formula & space group & case & method & result \\
\hline
IrNiCuAl & F-43m & - & SOGGA11 & softest optical mode frequency at q = 0 (negative if unstable) 158.9 cm-1 \\
AgCu2SbS4 & I-42m & - & DFT (r2SCAN) & softest optical mode frequency at q = 0 (negative if unstable) 40.76 cm-1 \\
YPtAuAg & I-4m2 & -0.5% uniaxial strain along [001] & DFT (r2SCAN) & softest optical mode frequency at q = 0 (negative if unstable) 86.89 cm-1 \\
Al3P2As & C222 & - & DFT (r2SCAN) & softest optical mode frequency at q = 0 (negative if unstable) 112.9 cm-1; directionally averaged lattice thermal conductivity κ_L at 300 K 46.73 W/(m K); average κ_L at 300 K (isotopically pure) 46.73 W/(m K) \\
Ag4Zn2InGa & Cmmm & - & DFT (r2SCAN) & softest optical mode frequency at q = 0 (negative if unstable) 27.07 cm-1 \\
Cs2LiSb & F-43m & - & MACE-MPA-0 (machine-learned potential) & softest optical mode frequency at q = 0 (negative if unstable) 53.14 cm-1 \\
ZrInSe & P4/nmm & - & DFT-PBEsol & softest optical mode frequency at q = 0 (negative if unstable) 48.18 cm-1 \\
GaS & R-3m & - & rVV10 & softest optical mode frequency at q = 0 (negative if unstable) 71.06 cm-1 \\